r²SCAN run on Au3Mg2Sc (0001) (P-3m1, trigonal) finished: surface energy = 1.04 J/m2
r²SCAN run on CuPrSe3Sr (100) (Pnma, orthorhombic) finished: surface energy = 0.59 J/m2